Zr substituting for Pt in L12 TiPt3 in Pm-3m (1 in 24) was studied in r²SCAN (remark: doubtful), where its average DOS within approximately ±0.4 eV of the Fermi level equals 0.597 states/eV per atom.
Within LDA, the point defect Bi$_\text{In}$ in body-centered tetragonal indium (on 1 of 32 sublattice sites) is found to have an average DOS within approximately ±0.4 eV of the Fermi level of 0.423 states/eV per atom.
A neutral S vacancy (next to 4 Ni) in Ni6AgS8 in R-3 (30-atom cell) was studied in HSE12s, where its average DOS within approximately ±0.4 eV of the Fermi level equals 0.326 states/eV per atom.
Within HSE, the point defect V$_\text{Y}^{0}$ (next to 1 As, 2 P and 3 Se) in Y$_{4}$AsPSe$_{2}$ in P2/m (32-atom supercell) is found to have an average DOS within approximately ±0.4 eV of the Fermi level of 0.242 states/eV per atom.
Within HSEsol, a neutral Ba vacancy (4-fold site) in Ba5SbP2 in Fmmm (32-atom cell) is found to have an average DOS within approximately ±0.4 eV of the Fermi level of 0.325 states/eV per atom.
Within mBEEF, the point defect Fe$_\text{Au}^{0}$ in AuFe$_{2}$Hf$_{5}$ in I4/mcm (32-atom supercell) is found to have an average DOS within approximately ±0.4 eV of the Fermi level of 0.893 states/eV per atom.
Within OFR2, TiNi12Sb3 in P4/mmm is found to have an average DOS within approximately ±0.4 eV of the Fermi level of 0.688 states/eV per atom.
The point defect Ga$_\text{Ge}$ in Ru$_{4}$Ca$_{3}$Ge$_{4}$ in I$\bar{4}$3m (on 1 of 12 sublattice sites) was studied in GGA-PBEsol, where its average DOS within approximately ±0.4 eV of the Fermi level equals 0.551 states/eV per atom.